crystal  symmetry  functional  result
rhombohedral Hf2CuZn16  No. 160  DFT (r2SCAN)  average interband ε₂ between 800 and 2500 nm 42
tetragonal Hf3Mn2Fe  No. 123  DFT (r2SCAN)  V/N 16.6 Å³/atom
rhombohedral MgHfAs2  No. 166  DFT (r2SCAN)  mean Bader atomic volume of magnesium 6.1 Å3; mean Bader atomic volume of hafnium 14.0 Å3; mean Bader atomic volume of arsenic 31.0 Å3
BaNiCuP2  I-4m2  DFT (r2SCAN)  Fermi-level DOS projected onto Ba 5d orbitals (per eV per Ba atom) 0.43; Fermi-level DOS projected onto Ni 3d orbitals (per eV per Ni atom) 0.81; Fermi-level DOS projected onto Cu 3d orbitals (per eV per Cu atom) 0.23; Fermi-level DOS projected onto P 3p orbitals (per eV per P atom) 0.61
NaCaLuH6  P-6  r2SCAN shifted to the HSE06 gap  lowest photon energy with direct absorption coefficient α_dir ≥ 1 μm⁻¹ 4.79 eV; calculated absorption edge offset above Eg 0.56 eV; lowest photon energy with direct absorption coefficient α_dir ≥ 10 μm⁻¹ 4.84 eV; direct-transition absorption coefficient α(589 nm) 0.00 per μm; ideal solar cell efficiency η (thickness L = 0.5 μm, direct absorption) 0.0 %
orthorhombic Nb12Pd3In  No. 47  DFT (r2SCAN)  bare conduction-electron plasma energy Ep 2.52 eV; minimum Drude plasma frequency over polarization directions 2.09 eV; lowest plasmon excitation energy 17.15 eV; localised surface plasmon Q factor (−ε1/ε2) for 633 nm light 0.24; αs (opaque sample) 32 %; fraction of daylight transmitted by a 10-nm-thick film 13 %
InGa4  Fmmm  DFT (r2SCAN)  nearest-neighbour Ga–Ga distance 2.73 Å; dNN(In–Ga) 3.03 Å
Rb2PbZnO4  I-4  DFT (r2SCAN)  energy separation between the two highest valence bands 0.43 eV